First-principles data

According to r²SCAN + Landauer transport, tungsten at the symmetric [1-10] tilt boundary Σ3 (112) of fcc iridium (solute in place of Ir, solute density per area 1.38 nm⁻²) (remark: this method missed its lab check on pure metals' clean boundaries; the solute hardly binds there; the solute's site lies off the boundary plane; may not be converged) has a segregation-induced change in GB specific resistance of 0.056 fΩ m², a resistance–area product (RA) of 0.631 fΩ m², a 1 − T̄ (T̄ = mean electron transmission probability) of 55.7 % and a Landauer conductance per unit area of 0.8828 ×10¹⁵ S/m². At the PBEsol + Landauer transport level, Mg solute at the fcc Cu Σ3 (111)[1-10] STGB (coherent twin) (solute in place of Cu, solute density per area 6.02 nm⁻²) (remark: the same calculation in r2SCAN missed its lab check on pure metals' clean boundaries; the solute hardly binds there; the solute's site lies off the boundary plane; may not be converged) shows a segregation-induced change in GB specific resistance of 0.0455 fΩ m², a resistance–area product (RA) of 0.0722 fΩ m², a 1 − T̄ (T̄ = mean electron transmission probability) of 7.45 % and a Landauer conductance per unit area of 1.032 ×10¹⁵ S/m². According to PBEsol + Landauer transport, Mo at the Σ3 (112)[1-10] CTB in BCC W (solute in place of W, solute density per area 8.13 nm⁻²) (remark: the same calculation in r2SCAN missed its lab check on pure metals' clean boundaries; the functionals differ widely on the added resistance; may not be converged) has a segregation-induced change in GB specific resistance of 0.024 fΩ m², a resistance–area product (RA) of 0.988 fΩ m², a 1 − T̄ (T̄ = mean electron transmission probability) of 47.7 % and a Landauer conductance per unit area of 0.4824 ×10¹⁵ S/m². At the PBEsol + Landauer transport level, a CsCl-type NiAl bicrystal with Ti-for-Al substitution at its Σ5 (210)[001] symmetric tilt boundary (solute coverage 2.73 atoms/nm²) (remark: the same calculation in r2SCAN missed its lab check on pure metals' clean boundaries; may not be converged) shows a segregation-induced change in GB specific resistance of 0.189 fΩ m², a resistance–area product (RA) of 0.972 fΩ m², a 1 − T̄ (T̄ = mean electron transmission probability) of 49.9 % and a Landauer conductance per unit area of 0.5129 ×10¹⁵ S/m².